DFT results

Calculations on the third transition state in the aqueous cleavage of the Ge-Ge bond of Ge(GeH3)(OH)2-GeH3 (a cluster model of germanium) by water (helped by F⁻) (3 further explicit waters, etchant at 1 mol/L, direct path with no adduct; at this point: H transfer) with B3LYP-D4/C-PCM yield a Ge-Ge distance (bond to the leaving group) of 4.226 Å and a magnitude of the imaginary frequency of 801 cm-1. Calculations on wurtzite GaN with La on 16.7% of the cation sites ((0001) film at -1% biaxial strain, one quasi-random Ga40La8N48 cell, single domain) with r²SCAN (remark: not checked against measurements) yield a piezoelectric constant e33 of 0.71 C/m², a piezoelectric constant e31 of -0.57 C/m², a piezoelectric constant e15 of -0.50 C/m² and a piezoelectric constant e31,f of a clamped film of -0.82 C/m². With rev-vdW-DF2//r2SCAN+rVV10, we obtain for a full inhibitor layer of hexanethiol (bound by HexSH → C6H13S* + ½ H2) on clean (111) surface of copper (1.48 nm² cell, 6.1 molecules per nm²) (remark: r2SCAN+rVV10 missed its lab check on layers' densities and losses) a mean reaction energy per molecule of -1.44 eV and a reaction energy of putting back the most weakly held molecule of -1.81 eV. Calculations on SrPt3Al2 (No. 191) ((10-10) top surface, current in that plane and perpendicular to [0001], single crystal with fully diffuse surfaces) with PBEsol + a Boltzmann size-effect model (remark: not checked against measurements; its bulk resistivity comes from a calculation that missed its lab check; the lattice has imaginary phonons at 295 K in one or more functionals) yield a thin-film resistivity at 295 K (5 nm thick) of 43.0 μΩ cm, a thin-film resistivity at 295 K (10 nm thick) of 36.3 μΩ cm and a thin-film resistivity at 295 K (20 nm thick) of 32.1 μΩ cm. Calculations on the aqueous cleavage of the Si-O bond of Si(OH)3-OSi(OH)3 (a cluster model of SiO2) by HF with acetic acid (3 further explicit waters, etchant at 1 mol/L, its parts already together, associative path) with ωB97M-V/SMD//B3LYP-D4 (remark: this method missed its lab check) yield a Gibbs energy of the reactant complex relative to the separated reactants (25 °C) of 8.4 kJ/mol, a Gibbs energy of the first transition state relative to the separated reactants (Si-F forms, 25 °C) of 48.8 kJ/mol, a Gibbs energy of the first intermediate relative to the separated reactants (adduct, 25 °C) of 26.6 kJ/mol, a Gibbs energy of the second transition state relative to the separated reactants (H transfer, 25 °C) of 31.2 kJ/mol, a Gibbs energy of the second intermediate relative to the separated reactants (adduct, 25 °C) of 27.4 kJ/mol and a Gibbs energy of the third transition state relative to the separated reactants (Si-O breaks, 25 °C) of 37.0 kJ/mol. Calculations on As on Si's site next to C on Si's site in diamond cubic Si (Fd-3m) (net spin 1 μB at charge 0 and 0 μB at charge -1) with r²SCAN (remark: the pair isn't bound at some charges; from an extrapolated curve; such barriers missed their lab check, and real ones can be far lower) yield a classical capture barrier from the configuration-coordinate curves (electron capture at charge 0) of 0.00 eV and a classical capture barrier from the configuration-coordinate curves (hole capture at charge -1) of 0.82 eV. Calculations on the reaction Hf(MeCp)2Me(OMe) → C14H19HfO* + H* (by C-H scission, with the H going to the surface's N; Hf(MeCp)2Me(OMe) = methoxo(methyl)bis(methylcyclopentadienyl)hafnium) on bare TiN(100) (1.16 nm² cell, gas at 10 Pa) with transition-state theory on rev-vdW-DF2//r2SCAN+rVV10 (remark: this method missed its lab check on sticking probabilities; with estimated vibrations) yield a log10 of the rate constant of the reaction from the adsorbed state in s⁻¹ (250 °C) of 3.0. With r2SCAN-D4//PBE0-D3(BJ), we obtain for the gas-phase reaction Sn(iPr)(NMe2)3 → SnH(NMe2)3 + propene (remark: not checked against measurements) an activation enthalpy at 298 K (one step) of 274.3 kJ/mol. Calculations on the reaction Si-H + HBr → Si-Br + H2 of one molecule with one Si-H bond in hydrogenated amorphous silicon carbonitride (a-SiCN:H, 39 at.% H, Si36N22C28H54 cell) (at one 1.49 Å bond picked as typical, with the attacked Si bonded to 2 H and 2 C, and the leaving H to 1 Si) with r2SCAN+rVV10 (remark: not checked against measurements; the glass is a bond-switching model) yield an energy of the molecule beside the bond before it reacts (relative to the free gas and the empty glass) of -0.38 eV. With harmonic transition-state theory on r2SCAN+rVV10//rev-vdW-DF2, we obtain for the reaction H2O* → OH* + H* on Mo(110) precovered with 10.7 F per nm² (1.12 nm² cell) (remark: the same calculation in rev-vdW-DF2 missed its lab check on clean surfaces' barriers; the layer has a lower arrangement that the search missed; the barrier may be too high, as the path starts above the reactants' lowest state; any barrier to entering the layer is left out) a log10 of the reaction probability per collision from the gas (300 °C, if the layer doesn't block it) of -1.0. With r2SCAN+rVV10 on rescaled rev-vdW-DF2 geometries, we obtain for one Hf dopant at a first-layer Al lattice site of the Al(111) slab (remark: the same calculation in rev-vdW-DF2 missed its lab check on pure metals) a substitution energy (Hf taken from solid Hf, Al returned to solid Al) of -0.58 eV and a segregation energy (from the like site 4.7 Å deep, negative if this site is favored) of 0.57 eV. Calculations on a nitrogen-for-oxygen substitution in rutile tin dioxide (charge +2, spin 1/2, about C1 symmetry, nucleus: Sn with 5 O at 1.94 to 2.44 Å and 1 N at 2.06 Å, 2.06 Å from the atom with the most spin) with r2SCAN on HSE06 geometries (remark: this charge is never the stable one) yield a net spin on the atom (in its Voronoi cell) of -0.007 electrons. With rev-vdW-DF2, we obtain for CHCCHCHCC adsorbed on Ru(10-11) a shortest bond from adsorbate C to surface Ru of 2.02 Å, a longest C-C bond length within the adsorbate of 1.46 Å and a longest C-H bond length within the adsorbate of 1.11 Å. Calculations on fluorinated In2O3(111) (bixbyite), 3.4 bridging F per nm², after replacing each of 2.3 O per nm² with 2 F (1.78 nm² cell) with r2SCAN+rVV10 (remark: a rebuilt layer, which a real surface needn't reach) yield a shift of the vacuum level from the unmodified surface (against the potential deep in the slab) of 0.31 eV. With optB88-vdW//r2SCAN+rVV10, we obtain for WCl5 adsorbed on a full inhibitor layer of (dimethylamino)trimethylsilane (bound by SiMe3(NMe2) + H* → SiC3H9* + C2H7N; 2.7 per nm²) on a-Al2O3 with an OH site density of 7.2 sites/nm² (1.11 nm² cell) (remark: not checked against measurements; one patch of a glass that a learned potential made; the slab has a lower form) a molecular adsorption energy (negative if bound) of -0.88 eV. With HSE, we obtain for tungsten in place of indium plus added hydrogen close to where amorphous Al2O3 meets the (001) surface of bixbyite-phase In2O3 (6.6 Å into the bixbyite In2O3 from interface 1) (remark: one site in one model; the passivant doesn't stay bonded at the defect) a net spin moment (charge state +4) of 0.00 μB.